α-cristobalite SiO$_2$(101) with a surface NH$_2$ density of 4.9 nm⁻², etch step (*O)3Si(NH2) + HF(g) → (*O)2SiF(NH2) + *OH (HF breaking the Si-O back bond, with a neighbouring group of the surface as the proton's relay), 1.63 nm² surface cell by HSE06-D3(BJ)//r²SCAN+rVV10 with a CCSD(T) cluster correction (remark: r2SCAN+rVV10 missed its lab check on barriers; the surface is metastable, as it has a lower form) → activation energy E$_a$ with respect to the adsorbed reactant state 1.50 eV, ΔE$_{TS}$ vs. isolated reactants 0.82 eV, energy barrier for the reverse reaction 0.98 eV